In experiments on unstrained GaAs (cubic, F-43m), the band gap is 1.4 eV (298 K). Calculations on 2H-GaAs (-2.25% [11-20] uniaxial strain) with DFT-r2SCAN yield a calculated direct band gap of 0.895 eV.
With DFT-PBE, we obtain for O4 Si1 Ti1 (F-43m) a CBM effective mass of 3.81 m_0.
Calculations on F6 Pb1 Si1 (R-3) (+1% biaxial strain in (10-10), no Poisson relaxation) with DFT (LDA) yield a calculated band gap of 5.66 eV.
Calculations on Al1 Na1 Te2 (P3m1) with DFT (LDA) (remark: doubtful: it includes the strain energy of another functional's geometry) yield a ΔEf of -0.44 eV per atom.